Formula & Symmetry & System & Theory & Remark & Result & observed \\
\hline
HfGeO4 (hafnium germanate) & I41/a & (001) surface plane, film thickness 5.2 Å & DFT (PBE) & - & electron affinity (EA) 4.16 eV & - \\
In3Ga4AlP8 & Pm & Si-on-Ga substitution (SiGa) (site 2 of 4), 1 out of 8 & DFT (PBE) & doubtful & substitutional energy 1.26 eV & - \\
PtPdSe4 & P21/c & - & PET-OMAD-S (machine-learned potential) & - & atomic volume 22.0 Å³ per atom & - \\
Co3Ga & P63/mmc & (0001) surface plane, film thickness 6.1 Å & SevenNet-l3i5 (machine-learned potential) & - & specific surface energy 1.76 J/m² & - \\
ZnCd3Se4 & P-43m & - & DFT (r2SCAN) & - & lattice parameter a 6.015 angstrom & - \\
LiSbO2 & P4mm & two-dimensional crystal, 2 ML & HSE06@PBE & - & calculated VBM–CBM gap 2.66 eV & - \\
TaW2MoN4 & Amm2 & - & DFT (PBEsol) & - & heat of formation -0.64 eV/atom & - \\
1T-Nb2CS2 & - & two-dimensional crystal, 2 ML & PBE+rVV10L & - & density of states within about 0.2 eV of the Fermi energy 0.281 states/eV per atom & - \\
Al2O3 (aluminium oxide) & - & film, in (0001) orientation,, approx. thickness 9 Å, Ga instead of the outermost Al & SCAN & - & VBM depth below vacuum 6.67 eV & - \\
Sb4SeTe5 & C2/m & - & DFT (PBE) & - & heat of formation -0.15 eV/atom & - \\
TaW3Si8 & Pmmm & neutral W vacancy (VW) (site 1 of 2), supercell size: 24 atoms & DFT-LDA & - & density of states within about 0.4 eV of the Fermi energy 0.290 states/eV per atom & - \\
As4P3I3 & - & sheet & HSE06@PBE & - & calculated VBM–CBM gap 0.57 eV & - \\
SnSi5Ge10 & Imm2 & - & PET-OMat-S (machine-learned potential) & - & heat of formation 0.04 eV/atom & - \\
InAlO3 & C2/m & - & DFT (PBEsol) & doubtful: it includes the strain energy of another functional's geometry & heat of formation -2.35 eV/atom & - \\
MgO (magnesium monoxide) & - & (001) surface plane, film thickness 17.0 Å & PET-OMat-S (machine-learned potential) & - & specific surface energy 0.88 J/m² & surface energy = 1.2 J/m² ((001) face, extrapolated to 0 K, cleavage or contact angle) \\
InAlN2 & - & (11-20) film, about 8 Å thick (on the ordered crystal's own axes) & DFT (PBE) & - & electron affinity (EA) 4.04 eV & - \\